First-principles data

α-cristobalite SiO2(101) with 2.4 OSiMe3 and 2.4 OH per nm², band of the antisymmetric C-H stretch of CH3 bonded to Si (4 modes per cell) at the reacting site before the step O-H* + SiMe3(NMe2) → O-SiMe3* + HNMe2, 1.6 nm² cell
functional: r2SCAN+rVV10
remark: one of several forms of this termination
mean length of the stretching bonds: 1.094 Å
Cartesian force constant between the bond's two atoms (along the bond): 30.2 eV/Å²